Simulation summary

| Formula | Case | Method | Remark | Result |
|---|---|---|---|---|
| amorphous HfO2 with 6.7 OH/nm² | reaction C6H11O* + H2O → C6H12O + OH* at a full inhibitor layer of 3-hexyne (bound by hexyne + H* → C6H11*; 2.5 per nm²), supercell area 1.19 nm², p_gas = 10 Pa | transition-state theory on r²SCAN+rVV10 | this method missed its lab check on layers' densities and losses; one patch of a glass that a learned potential made | Arrhenius activation energy for reaction from the adsorbed state (250 °C) 0.79 eV; log₁₀ of the Arrhenius prefactor for the surface reaction starting from the adsorbed state, in s⁻¹, at 250 °C 12.8; log10 of the rate constant from the adsorbed state in s⁻¹ at 250 °C 5.2; log10 of the rate constant of the reverse reaction in s⁻¹ at 250 °C 13.0; Arrhenius desorption energy E_des of the gaseous product, T = 250 °C 0.60 eV; log10 of the pre-exponential factor for product desorption in s⁻¹ at 250 °C 18.3 |
| OH- and NH-terminated β-Si3N4(0001) (6.0 OH/nm², 6.0 NH/nm²) | reaction O-H* + Hf(NMe2)4 → O-Hf(NMe2)3* + HNMe2 (Hf(NMe2)4 = tetrakis(dimethylamido)hafnium) at a full inhibitor layer of (dimethylamino)trimethylsilane (bound by SiMe3(NMe2) + H* → SiC3H9* + C2H7N; 2.0 per nm²), less one molecule per cell,, supercell area 1.50 nm², p_gas = 10 Pa | transition-state theory on ωB97M-V//r²SCAN+rVV10 | not checked against measurements; from a constrained structure, not a true saddle; the slab has a lower form; with estimated vibrations | Arrhenius activation energy for reaction from the adsorbed state (250 °C) 0.18 eV; log10 of the rate constant from the adsorbed state in s⁻¹ at 250 °C 11.4; log10 of the rate constant of the reverse reaction in s⁻¹ at 250 °C 2.8; log10 of the probability of reaction per gas-surface collision at 250 °C 0.0 |
| methylated amorphous SiO2 (a model of SiOCH), with 2.8 Si-CH3 and 1.4 OH per nm² | reaction OH* + PhSH → SPh* + H2O (PhSH = benzenethiol), 1.45 nm² cell, gas at 10 Pa | transition-state theory on ωB97M-V//r²SCAN+rVV10 | r2SCAN+rVV10 missed its lab check on sticking probabilities; one patch of a glass that a learned potential made; the slab may have a lower form | Arrhenius activation energy for reaction from the adsorbed state (250 °C) 1.92 eV; log10 of the rate constant from the adsorbed state in s⁻¹ at 250 °C -6.8; log10 of the rate constant of the reverse reaction in s⁻¹ at 250 °C 2.7; log10 of the probability of reaction per gas-surface collision at 250 °C -16.4 |
| bare W(110) | reaction Zr(NMe2)4 → C8H23N4Zr* + H* (by C-H scission; Zr(NMe2)4 = tetrakis(dimethylamido)zirconium), 1.13 nm² cell, gas at 10 Pa | transition-state theory on r²SCAN+rVV10 | this method missed its lab check on sticking probabilities | Arrhenius activation energy for reaction from the adsorbed state (250 °C) 0.28 eV; log₁₀ of the Arrhenius prefactor for the surface reaction starting from the adsorbed state, in s⁻¹, at 250 °C 13.2; log10 of the rate constant from the adsorbed state in s⁻¹ at 250 °C 10.5; log10 of the rate constant of the reverse reaction in s⁻¹ at 250 °C -0.5; log10 of the probability of reaction per gas-surface collision at 250 °C 0.0 |
| clean (0001) surface of ruthenium | reaction Ru(chd)(CO)3 → C9H7O3Ru* + H* (by C-H scission; Ru(chd)(CO)3 = tricarbonyl(1,3-cyclohexadiene)ruthenium) at a full inhibitor layer of bis(dimethylamino)dimethylsilane (bound by SiMe2(NMe2)2 → SiC6H17N2* + ½ H2; 1.9 per nm²), supercell area 1.57 nm², p_gas = 10 Pa | transition-state theory on optB88-vdW//r²SCAN+rVV10 | not checked against measurements; an unconfirmed saddle; the inhibitors move aside, over an unknown barrier; with estimated vibrations | Arrhenius activation energy for reaction from the adsorbed state (250 °C) 1.10 eV; log10 of the rate constant from the adsorbed state in s⁻¹ at 250 °C -0.4; log10 of the probability of reaction per gas-surface collision at 250 °C -12.6 |
| amorphous Al2O3 with 7.2 OH/nm² | reaction O-H* + GaMe3 → O-GaMe2* + CH4 (GaMe3 = trimethylgallium) at a full inhibitor layer of aniline (bound by aniline + OH* → C6H6N* + H2O; 4.5 per nm²), less one molecule per cell,, supercell area 1.11 nm², p_gas = 10 Pa | transition-state theory on ωB97M-V//r²SCAN+rVV10 | not checked against measurements; a higher saddle may lie on the way; one patch of a glass that a learned potential made; the slab has a lower form; with estimated vibrations | Arrhenius activation energy for reaction from the adsorbed state (250 °C) 1.25 eV; log10 of the rate constant from the adsorbed state in s⁻¹ at 250 °C -3.5; log10 of the rate constant of the reverse reaction in s⁻¹ at 250 °C -5.4; log10 of the probability of reaction per gas-surface collision at 250 °C -10.8 |
| pristine (100) surface of TiN | reaction Ru(EtCp)(dmpd) → Ru(EtCp)* + dmpd* (Ru(EtCp)(dmpd) = (2,4-dimethylpentadienyl)(ethylcyclopentadienyl)ruthenium) at a full inhibitor layer of acetic acid (bound by AcOH → C2H3O2* + ½ H2; 5.6 per nm²), less one molecule per cell,, supercell area 1.78 nm², p_gas = 10 Pa | transition-state theory on r²SCAN+rVV10 | not checked against measurements; from a constrained structure, not a true saddle; with estimated vibrations | Arrhenius activation energy for reaction from the adsorbed state (250 °C) 3.31 eV; log₁₀ of the Arrhenius prefactor for the surface reaction starting from the adsorbed state, in s⁻¹, at 250 °C 13.6; log10 of the rate constant from the adsorbed state in s⁻¹ at 250 °C -18.3; log10 of the probability of reaction per gas-surface collision at 250 °C -25.9 |
| clean (110) surface of molybdenum | reaction [C6H5N]H* + GaCl3 → [C6H5N]GaCl2* + HCl at a full inhibitor layer of aniline (bound by aniline → C6H6N* + ½ H2; 2.6 per nm²), supercell area 1.54 nm², p_gas = 10 Pa | transition-state theory on rev-vdW-DF2//r²SCAN+rVV10 | not checked against measurements; from a constrained structure, not a true saddle; the true top may be higher; with estimated vibrations | Arrhenius activation energy for reaction from the adsorbed state (250 °C) 1.98 eV; log10 of the rate constant from the adsorbed state in s⁻¹ at 250 °C -5.9; log10 of the probability of reaction per gas-surface collision at 250 °C -11.3 |